First-principles data

| compound | symmetry | system | theory | result |
|---|---|---|---|---|
| tetragonal AlNbIr₂ | P4/mmm | (102) surface | r²SCAN | specific surface energy 2.49 J/m² |
| tetragonal PtTc₂Hf₃ | P4/mmm | - | r²SCAN | surface energy γ of the lowest-energy face in its most stable termination 1.88 J/m²; WF of the most easily formed facet in its most stable termination 3.23 eV |
| monoclinic Nb₅TiC₅ | Cm | - | GGA-PBEsol | calculated energy band gap 0.00 eV |
| orthorhombic Bi₅Au₃Na₂ | Cmc2₁ | - | HSE06 with spin-orbit coupling | calculated energy band gap 0.00 eV |
| tetragonal Ta₃Te₂ | I4/mmm | - | LDA | cell volume per atom 21.4 Å³/atom |
| RbAg4In8 | I4/mmm | - | r²SCAN | D_calc 7.78 g cm⁻³; E_hull (compound itself excluded from the hull) 52 meV atom⁻¹; crystal binding energy relative to isolated atoms 2.50 eV per atom; Fermi-level density of states 0.32 per eV per atom |
| triclinic Ti₂MnPr₂NaO₉ | P1 | (001) surface | r2SCAN+U | E_ads(H) on an anion -1.13 eV |
| orthorhombic SnCa₇N₆ | Ibam | Os-for-Sn substitution (OsSn) | r2SCAN, against HSE06's band edges | depth ΔE of the deepest defect level from the closer of Ec and Ev 1.04 eV |